Crystal  Symmetry  Method  Result
orthorhombic La3Ag2Zn2  Immm  DFT-r2SCAN  interband part of Im ε(ω) at a photon energy of 3 eV 6.7; interband part of Im ε(ω) at a photon energy of 5 eV 4.9
Ru5Si3  P63/mcm  DFT-r2SCAN  ρλ product along the least favorable axis 40.5 ×10⁻¹⁶ Ω m²
tetragonal Mg3Ag4Ga  I4/mmm  DFT-r2SCAN  ρλ product along the least favorable axis 22.0 ×10⁻¹⁶ Ω m²
Ba3MgGeN4  Pnna  DFT-r2SCAN  electron effective mass along the b axis 0.33 mₑ; c-axis electron effective mass 0.45 mₑ; electron effective mass along a 0.82 mₑ